{"compound": "O diffusion along the Σ3(111)[1-10] symmetric tilt GB in fcc Ir", "method": "RPBE", "remark": "the same calculation in r2SCAN missed its lab check", "migration barrier of the interstitial O (along [1-10]) [eV]": 2.11, "migration barrier of the interstitial O (along [11-2]) [eV]": 2.11}
{"compound": "a-In–Ga–Zn–O with cation ratio In:Ga:Zn = 1:1:4", "system": "84 O atoms, defect-free, quenched sample 6", "method": "r²SCAN", "remark": "such values missed their lab check; a learned potential made the glass", "mean size of the quadrupole coupling C_Q of ¹⁷O (over all) [MHz]": 3.01, "mean size of the quadrupole coupling C_Q of ¹⁷O (over the 25 bonded to 3 metals) [MHz]": 4.43, "mean size of the quadrupole coupling C_Q of ¹⁷O (over the 59 bonded to 4 metals) [MHz]": 2.41}
{"compound": "amorphous In-Zn oxide (In:Zn = 1:3)", "system": "O atom (bonded to 4 In at 2.11 to 2.24 Å), defect-free, quenched sample 6", "method": "r²SCAN", "remark": "such values missed their lab check; a learned potential made the glass", "quadrupole coupling C_Q of ¹⁷O [MHz]": 2.22, "field-gradient asymmetry η": 0.40}
{"compound": "monoclinic HfO2", "system": "N_O–Y_Hf center, in its lowest form at each charge", "method": "r²SCAN", "remark": "one charge would lose its carrier to a band; not checked against measurements", "transition level above valence band (+4/+3) [eV]": -0.02, "pressure coefficient of the transition level's height above the valence band (+4/+3) [meV/GPa]": -18, "pressure coefficient of the transition level's depth below the conduction band (+4/+3) [meV/GPa]": 24}
{"compound": "AlI3(ads) → AlI2(ads) + I(ads) on Al-terminated NiAl(100)", "method": "optB88-vdW//rev-vdW-DF2", "remark": "the same calculation in rev-vdW-DF2 missed its lab check; it probably has a faster way to split", "activation barrier from the adsorbed reactant [eV]": 0.14, "energy of the transition state relative to the gas-phase reactant [eV]": -3.04}
{"compound": "IrAl", "space_group": "Pm-3m, No. 221", "system": "vacancy-mediated Zr diffusion, on Al's site, paired with a vacancy of Al", "method": "r²SCAN", "Bader charge of Zr (at the transition state) [e]": 1.76, "magnetic moment of Zr (at the transition state) [μB]": 0, "relaxation volume (at the transition state) [Å³]": 9.0, "shortest Zr-Ir distance (at the transition state) [Å]": 2.47}
{"compound": "initially bare Si(100), with buckled dimers (p(2×2)), after adding 13.5 F per nm²", "system": "one impact of a neutral 25 eV He atom, incident along the normal, on a line that passes 0.72 Å from F 1.0 Å above the top and 1.81 Å from Si 0.2 Å below the top, slab at 0 K, depths below the host's highest atom, negative above it", "method": "r2SCAN molecular dynamics", "remark": "one trajectory, not a mean", "kinetic energy of the slab (at 0.4 fs) [eV]": 0.00, "kinetic energy of the slab (at 2.2 fs) [eV]": 0.00, "kinetic energy of the slab (at 4.1 fs) [eV]": 0.00, "kinetic energy of the slab (at 6 fs) [eV]": 0.17, "kinetic energy of the slab (at 8.6 fs) [eV]": 2.42, "kinetic energy of the slab (at 10.8 fs) [eV]": 2.72}
{"compound": "amorphous Ga-Zn oxide (Ga:Zn = 5:1)", "system": "O atom (bonded to 2 Ga and 2 Zn at 1.83 to 2.22 Å), defect-free, quenched sample 3", "method": "HSE06 on r2SCAN geometries", "remark": "such values missed their lab check; a learned potential made the glass; the sign means little, as η is near 1", "quadrupole coupling C_Q of ¹⁷O [MHz]": -3.45}